{"formula": "free-standing ZrO2 slab (parent phase: monoclinic P21/c, orientation: (-101), cation layers: 8)", "case": "each surface carrying 3 added HF per 35 Å²", "xc": "r²SCAN+rVV10", "remark": "not checked against measurements; rough", "triplet–singlet energy difference (positive when the singlet is lower) [eV]": 4.6}
{"formula": "free-standing HfO2 slab (parent phase: tetragonal P42/nmc, orientation: (101), cation layers: 5)", "case": "indexing cell: 3.6 × 3.6 × 5.2 Å, adsorbate: O (as peroxide), coverage per face: 4 O per 45 Å² cell", "xc": "r²SCAN+rVV10", "remark": "not checked against measurements; the film left that phase as it relaxed, and what it became depends on the search; rough", "triplet–singlet energy difference (positive when the singlet is lower) [eV]": 3.7}
{"formula": "free-standing Hf0.5Zr0.5O2 slab (parent phase: monoclinic P21/c, orientation: (-101), cation layers: 8)", "case": "Hf and Zr ordered on alternate planes, 1 peroxide-forming O added to each side of the 35 Å² slab cell", "xc": "r²SCAN+rVV10", "remark": "not checked against measurements; rough", "triplet–singlet energy difference (positive when the singlet is lower) [eV]": 3.4}